Calculated properties

MnHgO$_{3}$ (R$\bar{3}$, rhombohedral), neutral Hg vacancy (V$_\text{Hg}$), 40-atom cell, from the pure elements / HSE06 (remark: doubtful: it includes the strain energy of another functional's geometry) / formation energy E$_{f}$: 3.55 eV
AlZn$_{8}$Mg$_{3}$ (Cm, monoclinic), neutral Al-on-Zn antisite defect (Al$_\text{Zn}$) (site 2 of 4), 36-atom cell, from the pure elements / PBEsol / formation energy E$_{f}$: 0.28 eV
Ba3Mg2In7 (C2/m), neutral Mg vacancy, 36-atom cell, from the pure elements / PBEsol / formation energy E$_{f}$: 0.64 eV
VCa$_{5}$O$_{6}$ (C2/m, monoclinic), neutral O vacancy (Vac$_\text{O}$) (site 2 of 2), 36-atom cell, from the pure elements / PBEsol (remark: not the ground state) / formation energy E$_{f}$: 6.48 eV
BaScAuS3 (P21/m), neutral Au vacancy, 48-atom cell, from the pure elements / N12 (remark: doubtful: it includes the strain energy of another functional's geometry) / formation energy E$_{f}$: -0.27 eV
NbSn$_{3}$TiS$_{10}$ (P3m1, trigonal), neutral Ti-on-Sn antisite defect (Ti$_\text{Sn}$) (site 2 of 3), 45-atom cell, from the pure elements / MACE-MPA-0 (machine-learned potential) (remark: doubtful: it includes the strain energy of another functional's geometry) / formation energy E$_{f}$: -2.41 eV
UV2O6 (P-31m), neutral V vacancy, 27-atom cell, from the pure elements / PBEsol / formation energy E$_{f}$: 3.57 eV
Re$_{3}$HfS$_{4}$Te$_{4}$ (R3m, rhombohedral), neutral Hf self-interstitial (Hf$_\text{i}$), 24-atom cell, from the pure elements / optB86b-vdW (remark: doubtful: it includes the strain energy of another functional's geometry) / formation energy E$_{f}$: 0.17 eV